Calculated properties

| compound | space group | case | method | remark | result |
|---|---|---|---|---|---|
| amorphous In-Ga-Zn oxide (In:Ga:Zn = 2:1:3) | - | In atom (neighbours O at 2.12, 2.17, 2.18 and 2.29 Å; H at 1.82 Å; nearest metal Zn at 2.99 Å; 1.82 Å from the defect) at an O vacancy holding two H (charge 0; as two H on metals; the missing O was bonded to 3 In and 1 Zn; nearest metals In at 2.0 Å, Zn at 2.3 Å, In at 2.5 Å, In at 2.5 Å and Zn at 2.6 Å) | r²SCAN | not checked against measurements; a learned potential made the glass; with the core hole its sign may differ | initial-state In 1s binding-energy shift (relative to its element's mean in the defect-free film) 0.16 eV; initial-state In 1s binding-energy shift (relative to the same atom without the defect) -0.13 eV |
| Co | P63/mmc | in tension along [10-10], other stresses relaxed | PBEsol | - | distance between the Co-Co neighbours that the load stretches most (at 0% tensile strain) 2.457 Å; distance between the Co-Co neighbours that the load stretches most (at 1% tensile strain) 2.473 Å; distance between the Co-Co neighbours that the load stretches most (at 2.5% tensile strain) 2.498 Å; distance between the Co-Co neighbours that the load stretches most (at 5% tensile strain) 2.541 Å; distance between the Co-Co neighbours that the load stretches most (at 7.5% tensile strain) 2.584 Å; distance between the Co-Co neighbours that the load stretches most (at 10% tensile strain) 2.629 Å |
| diamond cubic Si | Fd-3m | Al on Si's site next to Al on Si's site, net spin 1 μB at charge -1 and 0 μB at charge -2 | DD-r²SCAN + one-dimensional multiphonon theory with HSE06 coupling | the pair isn't bound at some charges; from an extrapolated curve; other routes probably dominate; such values missed their lab check badly, and real capture can be far faster | direct multiphonon capture cross-section at 300 K (hole capture at charge -2) 1.2e-24 cm² |
| NiCl adsorbed on (111)-oriented, Ni/Si-terminated NiSi after prior adsorption of 2.6 H atoms per nm² | - | surface cell area 1.16 nm² | RPBE//rev-vdW-DF2 | the same calculation in rev-vdW-DF2 missed its lab check on clean surfaces; the layer rearranges into a higher form than its reference, and a lower one may exist | formation energy (against Ni(s), HCl(g) and H2(g)) -1.24 eV; change in adsorption energy from the clean surface (positive if weaker) 0.37 eV |
| MgZnSe2 | No. 115 | Ta on the Mg site (TaMg), atomically ordered alloy | HSE06 | - | highest stable charge 3 e; lowest stable charge 0.00 e |
| fluorinated (-111) facet of m-HfO2 (θ_F = 18.3 nm⁻²) | - | surface F atom (bonded to 2 Hf; 0.3 Å below the adsorbate-free surface's top heavy atom; one of 2 alike) beside intact adsorbed TaCl5, 0.76 nm⁻² coverage | PBEsol ΔSCF on r²SCAN+rVV10 geometries | its lab check passed, but had no case like this; the surface is metastable, as it has a lower form; partly dissociated, with a bond stretched by over 18%; a bond of the surface opens | core-level F 1s binding energy (from the vacuum level of the adsorbate-free surface, calibrated to one measured line) 692.00 eV |
| aqueous cleavage of the Si-O bond of Si(CH3)(OH)2-OSiH3 (a cluster model of a low-k organosilicate) by water (helped by acetic acid) | - | with 3 extra explicit water molecules and 1 M etchant, via an associative route | ωB97M-V/C-PCM//B3LYP-D4 | this method missed its lab check; in ωB97M-V/SMD it lies below a neighboring minimum, so is no barrier from that side | Gibbs energy of the first transition state relative to the separated reactants (Si-O forms, 25 °C) 69.0 kJ/mol |
| the aqueous cleavage of the Si-O bond of Si(OH)F2-OSiH3 (a cluster model of SiO2) by F⁻ | - | 4 further explicit waters, etchant at 1 mol/L, associative path | ωB97M-V/C-PCM//B3LYP-D4 | this method missed its lab check | Gibbs energy of the reactant complex relative to the separated reactants (25 °C) 7.1 kJ/mol; Gibbs energy of the first intermediate relative to the separated reactants (adduct, 25 °C) -21.3 kJ/mol; Gibbs energy of the second transition state relative to the separated reactants (Si-O forms, 25 °C) 5.3 kJ/mol; Gibbs energy of the second intermediate relative to the separated reactants (adduct, 25 °C) 3.8 kJ/mol; Gibbs energy of the third transition state relative to the separated reactants (2 H transfers, 25 °C) 41.6 kJ/mol; Gibbs energy of the third intermediate relative to the separated reactants (adduct, 25 °C) 42.1 kJ/mol |